At the PET-MAD-S 1.6+D3(BJ) (machine-learned potential) level, ordered Mo0.25W0.75S2 (space group Imm2) (-2% biaxial strain parallel to (010)) shows a strain energy per atom of 14.15 meV atom⁻¹ and an average in-plane stress (σ_xx + σ_yy)/2 (tensile > 0) of -6.395 GPa.
At the SevenNet-l3i5 (machine-learned potential) level, Bi4AsO4I (space group C2/m) (under uniaxial strain of +2.25% in the [100] direction, other dimensions fixed) shows a strain energy per atom of 2.242 meV atom⁻¹ and a uniaxial stress σ (positive in tension) of 1.470 GPa.
According to rigid-ion Morse (force field), TiGeSiO6 (space group P2) (under uniaxial strain of -3.6% in the [001] direction, other dimensions fixed) has a strain energy per atom of 10.32 meV atom⁻¹ and a uniaxial stress σ (positive in tension) of -5.536 GPa.
At the DFT (PBEsol) level, BeZrSi (space group P6_3/mmc) (-0.75% biaxial strain parallel to (10-10)) shows a strain energy per atom of 1.494 meV atom⁻¹ and an average in-plane stress (σ_xx + σ_yy)/2 (tensile > 0) of -2.370 GPa.
At the DFT (PBE) level, Sn4Se5S3 (space group Cm) (-0.5% uniaxial strain along [100]) shows a strain energy per atom of 0.120 meV atom⁻¹ and a uniaxial stress σ (positive in tension) of -0.285 GPa.
At the r2SCAN meta-GGA level, InS (indium(II) sulfide) (space group Pnnm) (shear strain of +4.5% between the [100] and [001] directions) shows a strain energy per atom of 3.099 meV atom⁻¹ and a stress in shear of 0.875 GPa.
At the SevenNet-l3i5 (machine-learned potential) level, PtPdNi2 (space group C2/m) (+2% uniaxial strain along [100], other dimensions held) shows a strain energy per atom of 4.863 meV atom⁻¹ and a uniaxial stress σ (positive in tension) of 5.601 GPa.
According to DFT (PBE), In3P2As (space group C222) (+0.5% uniaxial strain along [010]) has a strain energy per atom of 0.114 meV atom⁻¹ and a uniaxial stress σ (positive in tension) of 0.263 GPa.